With DFT-PBEsol, we obtain for RhCo3 (P-6m2, hexagonal) a N(E) within ~0.2 eV of E_F of 0.993 states/eV per atom, an average band velocity magnitude at E_F of 3.264 10⁵ m/s, a spin polarization near E_F of -36.18 % and a largest on-site spin moment of 1.825 μB.
Calculations on Y4MnCuTi2O12 (P-1) (-1.5% biaxial strain in the (001) plane) with DFT-PBE yield an a-axis length of 5.253 Å, a b lattice parameter of 5.678 Å, a unit-cell parameter c of 7.726 Å, a mass per unit volume of 5.495 g/cm3, a nearest-neighbor distance averaged over all atoms of 2.010 Å and a smallest first-neighbour distance of manganese of 1.901 Å.